- Mg$_2$SnGeO$_6$ (space group No. 146), +1% isotropic strain within the (0001) plane: rSCAN electron effective mass 0.31 m_e
- PtPdSi$_2$ (space group No. 31), +2% isotropic strain within the (010) plane: DFT-PBEsol volume 15.0 Å³/atom
- cuprite copper(I) oxide, -1.2% isotropic strain within the (111) plane: rigid-ion Morse (force field) energy relative to the unstrained cell 1.018 meV/atom, mean in-plane stress, positive in tension -0.989 GPa
- ordered MoSe$_{0.5}$Te$_{1.5}$ (space group No. 156), ε_[11-20] = +2%, uniaxial: GW (G0W0 from PBE) calculated band gap 0.78 eV